When Pca2₁ Hf0.5Zr0.5O2 with 6.25% Ga on cation sites, compensated by vacancies on 1.56% of O sites ((111)-oriented film at -1% biaxial strain, single Hf15Zr15Ga2O63 special quasirandom structure) is calculated with r²SCAN (remark: not checked against measurements), the lattice constant a is 5.242 Å, the unit-cell dimension along the b axis is 5.027 Å and the c is 5.055 Å.

We ran r2SCAN-D4//PBE0-D3(BJ) on the gas-phase reaction Ta(tBu)F4 → TaF4 + tBu and found that its enthalpy of bond dissociation at 298 K is 231.3 kJ mol⁻¹.

We ran ωB97M-V//PBE0-D3(BJ) on the gas-phase reaction TaCl4(NiPr2) → TaHCl4 + iPrN=CMe2 (remark: not checked against measurements) and found that its enthalpy of reaction at 298 K is 183.3 kJ mol⁻¹, its ΔG_rxn at 298 K and 1 bar is 125 kJ mol⁻¹, its ΔG_rxn at 500 K and 1 bar is 84 kJ mol⁻¹ and its ΔG_rxn at 700 K and 1 bar is 43 kJ mol⁻¹.

When W on Al's site in CuAu-ordered GaAlAs2 in P-4m2 (an ordered alloy) is calculated with r2SCAN with HSE06 band edges (remark: such peaks were too low in GaN), the emission peak energy for radiative hole capture in charge state 0 is 1.03 eV.

We ran optB88-vdW//rev-vdW-DF2 on C6H6 adsorbed on Al-terminated γ-TiAl(110) (periodic surface cell of 1.83 square nanometres) (remark: not checked against measurements; at best metastable in rev-vdW-DF2; a forced packing, past saturation; the program warned about an electronic state) and found that its average adsorption energy per adsorbate at a coverage of 4.4 nm⁻² (negative if bound) is 1.31 eV.

We ran r2SCAN+rVV10 on the reaction Ru(chd)(CO)3 → Ru(CO)3* + chd* (Ru(chd)(CO)3 = tricarbonyl(1,3-cyclohexadiene)ruthenium) on clean molybdenum (110) surface (1.12 nm² periodic slab model) (remark: this method missed its lab check on barriers; from a constrained structure, not a true saddle) and found that its activation barrier from the adsorbed state is 0.94 eV and its transition-state level, with the zero of energy at the separated reactants is -4.68 eV.

When the reaction EtSH → SEt* + H* (by S-H scission; EtSH = ethanethiol) on bare Cu(111) (0.88 nm² cell) is calculated with rev-vdW-DF2//r2SCAN+rVV10 (remark: not checked against measurements), the annealed-surface reaction energy, separated reactants to adsorbed products is -1.29 eV.

When Y on Hf's site in HfZrO4 in Pc (net spin 2 μB at charge +1 and 1 μB at charge 0, in a metastable form at charge 0) is calculated with HSE (remark: the same atoms are lower as another defect; the host also self-traps holes; from an extrapolated curve; such barriers missed their lab check, and real ones can be far lower), the ΔEb for hole capture, q = 0 (classical, from potential energy curves along the configuration coordinate) is 0.07 eV and the Marcus barrier for valence-band hole capture by the 0 charge state is 0.09 eV.

We ran GGA-PBEsol on the band of the Si-O stretch of O bonded to Hf and Si (mixed with the Hf-O stretch of O bonded to Hf and Si; motion of the slab's own bonds; one mode per cell) at the reacting site before the step O-Hf(C5H5)(NMe2)2* → O-HfH(C5H5)(NMe2)* + MeN=CH2 (earlier: HfCp(NMe2)3 binds at O-H and loses NMe2 as HNMe2) on low-cristobalite SiO2(101) (single-silanol coverage: 4.9 nm⁻²) (slab model with a cell area of 1.6 nm²) and found that its ⟨d⟩ of the stretching bonds is 1.612 Å.

We ran ωB97M-V//ωB97X-D3(BJ) on the PdO⁺ + O + 2e⁻ channel in electron ionization of gaseous PdO2 (remark: not checked against measurements; a ground state's spin is unsure; spin-contaminated) and found that its thermochemical reaction threshold ΔE(0 K) is 11.19 eV.

When a vacant Si site at the Ca-terminated (010) facet of CaSi (structure type CrB) (unreconstructed, termination with the lowest surface energy) is calculated with r²SCAN (remark: not checked against measurements; uses lower magnetic states in which it wasn't relaxed), the ν0 along [001] from the Vineyard formula is 26 THz and the absolute value of the imaginary vibrational frequency at the transition state, along [001] is 2.6 THz.

We ran PBE0-D3(BJ)//ωB97X-D3(BJ) on the EI fragmentation ZrF + e⁻ → F⁺ + Zr + 2e⁻ in the gas phase (remark: not checked against measurements; a ground state's spin is unsure; an atom's spin-orbit lowering may be too small) and found that its thermochemical reaction threshold ΔE(0 K) is 23.71 eV.

When v_Si-Se_Si in silicon (charge +1, spin 1/2, about Cs symmetry, nucleus: Si with 4 Si at 2.34 to 2.38 Å, 5.92 Å from the atom with the most spin, mean of 2 alike) is calculated with DD-PBE0 on HSE06 geometries, the net unpaired spin inside the atomic Voronoi polyhedron is 0.024 electrons.

When the second transition state in the aqueous cleavage of the Si-H bond of SiH(GeH3)2-H (a cluster model of SiGe) by HF (3 further explicit waters, etchant at 1 mol/L, associative path; at this point: Si-H breaks and H transfer) is calculated with ωB97M-V/SMD//B3LYP-D4, the Wiberg bond order between the central Si and the leaving H is 0.40, the intrinsic atomic orbital partial charge on the central silicon atom is 0.67 e and the IAO-derived partial atomic charge on the H being displaced is -0.29 e.

We ran harmonic transition-state theory on rev-vdW-DF2 on the formation of Mo(CO)5* and NH2* from Mo(NH2)(CO)5* on the Mo/N-terminated (001) facet of β-phase Mo2N (remark: this method missed its lab check on barriers) and found that its log10(k1/s⁻¹), forward step, T = 200 °C is 3.2, its log10(k1/s⁻¹), forward step, T = 300 °C is 5.1, its log10(k1/s⁻¹), forward step, T = 400 °C is 6.5 and its log10 of the reverse rate constant in s⁻¹ at 300 °C, per site at unit coverages is -7.6.

When Pd on Al's site in RuAl in Pm-3m is calculated with GGA-PBEsol (remark: not checked against measurements), the formation energy relative to the most stable Pd site in the extreme Ru-rich limit, where a native defect has zero formation energy is 0.99 eV, the formation energy relative to the most stable Pd site in the extreme Al-rich limit, where a native defect has zero formation energy is 3.26 eV and the defect formation energy relative to the lowest-energy Pd site, with chemical potentials halfway between their extremes is 2.12 eV.

When the reaction RhH(CO)4* + O* → RhH(CO)3* + CO2* on Rh(111) is calculated with harmonic transition-state theory on optB88-vdW//rev-vdW-DF2 (remark: the same calculation in rev-vdW-DF2 missed its lab check on barriers; the barrier may be far too high, as the path may not begin at the reactant's lowest pose; only an estimate, as no saddle converged), the log10 of the reverse rate constant in s⁻¹ at 300 °C, per site at unit coverages is -1.6.

When S substituting for Ti at the coincidence interface of C54 TiSi2(001) with two sheets of graphene (one solute atom per 0.59 nm², matched at 1:4 surface cells, rotated by 0.1°, graphene strained by -2.8% and -3.4%, with a the shortest axis and c the longest) is calculated with r2SCAN+rVV10 (remark: not checked against measurements; an idealized interface, with no sites tried inside the graphene), the ΔEFS of a substitutional solute, bulk TiSi2 site to TiSi2 fracture surface (negative if bound) is -4.96 eV.

We ran scalar-relativistic PBE0 on a single gas-phase pair of neutral Cl and Ge atoms (lowest state identified, atoms colliding head-on, vs. initial relative kinetic energy) (remark: not checked against measurements) and found that its distance of closest approach at 1 eV is 1.631 Å, its distance of closest approach at 3 eV is 1.569 Å, its distance of closest approach at 10 eV is 1.433 Å, its distance of closest approach at 30 eV is 1.239 Å, its distance of closest approach at 100 eV is 0.968 Å and its distance of closest approach at 300 eV is 0.721 Å.

When a Ni_i center in cubic boron arsenide in #216 (zero net charge) is calculated with r²SCAN, the d(Ni–B) for the 4 closest B atoms is 2.12 Å and the d(Ni–As) for the 6 closest As atoms is 2.46 Å.

We ran r²SCAN on wurtzite Al0.75Sc0.25N with hafnium substituted on 6.25% of cation sites and a compensating cation-vacancy concentration of 2.08% of cation sites ((0001) thin film under +2% biaxial strain, one quasirandom Al32Sc12Hf3N48 supercell, monodomain state) (remark: not checked against measurements; functionals disagree widely) and found that its 33 component of the piezoelectric stress tensor e is 3.20 C m⁻².

We ran PBEsol + Boltzmann transport with a constant relaxation time on Ti8C5 in #166 (r2SCAN-optimized geometry) (remark: the same calculation in r2SCAN missed its lab check on Hall coefficients for a constant mean free path) and found that its normal Hall coefficient at 295 K (low field along a, negative for n-type conduction) is 8.33 ×10⁻¹⁰ m³/C, its normal Hall coefficient at 295 K in a weak magnetic field parallel to c (negative for n-type conduction) is -0.933 ×10⁻¹⁰ m³/C and its direction-averaged ordinary low-field Hall coefficient RH at 295 K (negative for electrons) is 5.24 ×10⁻¹⁰ m³/C.

When the reaction [C5H7O2]* + Ru(EtCp)2 → EtCp* + [C5H7O2]Ru(EtCp)* (Ru(EtCp)2 = bis(ethylcyclopentadienyl)ruthenium) at a full inhibitor layer of acetylacetone (enol) (bound by Hacac → C5H7O2* + ½ H2; 2.7 per nm²) on clean tungsten (110) surface (10 Pa gas pressure, 1.48 nm² cell) is calculated with transition-state theory on r2SCAN+rVV10 (remark: not checked against measurements; from a constrained structure, not a true saddle; with estimated vibrations), the log₁₀ of the Arrhenius prefactor for the surface reaction starting from the adsorbed state, in s⁻¹, at 250 °C is 12.6 and the log10[k(250 °C)/s⁻¹] for the adsorbed precursor state reacting is -37.8.

We ran RPBE on rescaled r2SCAN geometries (VASP) on W_Sc at the (111) APB in scandium trialuminide in #221 (R = 1/2[1-10]) (remark: not checked against measurements; the reference site may not be converged) and found that its segregation energy at the site closest to the fault plane (negative = bound) is -0.786 eV.